| formula | space group | functional | result |
|---|---|---|---|
| Cs4YAc3O8 | R-3m | r2SCAN shifted to the HSE06 gap | no(589 nm) 1.95; nc(589 nm) 1.90 |
| RbAuI2 | R-3m | r2SCAN shifted to the HSE06 gap + SOC | no(589 nm) 1.61; nc(589 nm) 1.93 |
| KInSiS4 | Cmcm | r2SCAN+rVV10 shifted to the HSE06 gap | refractive index na at 589 nm 2.01; refractive index along the b axis at 589 nm 2.17; nc(589 nm) 2.20 |
| RbMg2Cd2Sb3 | P-4m2 | r2SCAN+rVV10 shifted to the HSE06 gap | no(589 nm) 4.14; nc(589 nm) 4.54 |